First-principles data

With rev-vdW-DF2 with spin-orbit coupling, we obtain for 4-layer MoSe₂ with AbA BcB CaC AbA stacking (sites lettered from the bottom, anions in capitals, doped by two symmetric gates, carriers at 300 K, atoms held fixed, steps are vacuum above minus below, each extrapolated to the plane midway between the outermost atoms) (remark: the same calculation in r2SCAN+rVV10 missed its lab check) an electrostatic potential step with 3×10¹³ electrons per cm² of -42.0 mV.